We ran r²SCAN+U on Ni2Pt3O8 [C2/m, No. 12] and found that its C11 is 160 GPa, its C12 is 86.6 GPa, its C13 is 128 GPa, its C22 is 319 GPa, its C23 is 123 GPa and its C33 is 320 GPa.
When K12O3SI4 [Im-3m, No. 229] is calculated with r²SCAN+rVV10, the EFG asymmetry parameter η at the I site is 0.00, the magnitude of C_Q(I) is 89.9 MHz and the highest-frequency I NQR line is 27.0 MHz.
When LiTlMn2Cl6 [C2/c] is calculated with r²SCAN+U+rVV10, the electron occupation of the 6s subshell per thallium atom is 2.0, the VBM-referenced center of mass of the occupied Tl 6s partial DOS is -2.85 eV, the electron occupation of the 6p subshell per thallium atom is 0.8, the electron occupation of the 3d subshell per manganese atom is 5.2, the VBM-referenced center of mass of the occupied Mn 3d partial DOS is -2.85 eV and the electron occupation of the 3p subshell per chlorine atom is 5.6.
We ran r2SCAN meta-GGA on BaAgIn4 [Cmcm, No. 63] and found that its EFG tensor eigenvalue V_zz for Ba is 4.26 ×10²¹ V/m², its EFG asymmetry parameter η at the Ba site is 0.43, its magnitude of C_Q(Ba) is 24.3 MHz, its highest-frequency Ba NQR line is 12.5 MHz, its EFG tensor eigenvalue V_zz for Ag is -0.25 ×10²¹ V/m² and its EFG asymmetry parameter η at the Ag site is 0.87.
We ran r2SCAN meta-GGA on BaSrIr2N2 [P-4m2, No. 115] and found that its C11 is 360 GPa, its C12 is 43.5 GPa, its C13 is 51.9 GPa, its C33 is 134 GPa, its C44 is 32.4 GPa and its C66 is 25.9 GPa.
When Ni2Pd3O8 [C2/m, No. 12] is calculated with HSE06 hybrid DFT, the max. abs. magnetic moment per Ni atom (within atomic spheres) is 1.67 μB.
When WRu4Ga3 [R-3m, No. 166] is calculated with r2SCAN meta-GGA, the bare Drude plasma energy is 3.48 eV, the lowest bare plasma energy over all polarisations is 2.92 eV, the energy of the lowest-lying plasmon is 22.02 eV, the solar absorptance α_s (opaque) is 48 %, the daylight transmission at 10 nm thickness is 16 % and the hyperbolic spectral bandwidth Δ(ħω) is 0.00 eV.
When Zn5In [C2/m] is calculated with r2SCAN meta-GGA, the hyperbolic spectral bandwidth Δ(ħω) is 0.00 eV and the interband ε_2 averaged over 800–2500 nm is 47.
We ran r2SCAN meta-GGA on YMg2Rh3 [P-3m1, No. 164] and found that its atomic volume is 16.5 Å³/atom.
We ran r²SCAN+rVV10 on KTlZrBr6 [P-31c, No. 163] and found that its formation energy per atom is -1.54 eV atom⁻¹.
When Ca2PbSe3 [Immm, No. 71] is calculated with r²SCAN+rVV10, the average Bader charge of Ca is 1.50 e, the average Bader charge of Pb is 0.96 e and the average Bader charge of Se is -1.32 e.
We ran r2SCAN meta-GGA on Hf3TaAl8 [R3m] and found that its interband ε_2 averaged over 800–2500 nm is 35.
We ran r2SCAN meta-GGA on Mg15Bi [P-6m2, No. 187] and found that its electron occupation of the 6s subshell per bismuth atom is 2.0, its bismuth 6s band centre (filled states only, Fermi level at zero) is -11.49 eV, its electron occupation of the 6p subshell per bismuth atom is 4.6 and its bismuth 6p band centre (filled states only, Fermi level at zero) is -3.38 eV.
We ran r2SCAN meta-GGA on La8YIn2 [Immm] and found that its bulk modulus K is 32 GPa.
We ran r2SCAN meta-GGA on CaYCu2Ge2 [P-3m1, No. 164] and found that its reflectance trough wavelength is 410 nm and its reflectance at the dip minimum is 23 %.
We ran r2SCAN meta-GGA on Pa2N3F [C2/m] and found that its electron mass 11° off the c-axis is 2.4 m_e, its electron effective mass along [010] is 3.1 m_e and its electron effective mass at 11° from the normal to the bc plane is 8.4 m_e.